DFT-PBEsol predicts that tetragonal barium molybdate (+1.5% (001) biaxial strain, out-of-plane dimension fixed) has a wavenumber of the lowest-lying optical phonon at the Brillouin zone centre (negative if imaginary) of 76.80 cm⁻¹, an average ε_∞ of 3.590, a zero-frequency electronic refractive index (directional average) of 1.895 and a birefringence Δn (n_e − n_o) of -0.006.

PET-MAD-S 1.6 (machine-learned potential) gives orthorhombic Sc4As3Te (#65) a bulk modulus of 79 GPa.

DFT-PBEsol gives YPdGe2 (R-3m) an elastic constant C13 of 72.63 GPa, an elastic constant C33 of 126.4 GPa, an elastic constant C44 of 51.70 GPa, an orientationally averaged unscreened plasma frequency of 4.582 eV, an unscreened plasma energy in the basal plane of 4.433 eV and an unscreened plasma frequency along c of 4.866 eV.

DFT-HSE06 predicts that tetragonal Y3Au2Ga (#123) has a bulk modulus of 80 GPa.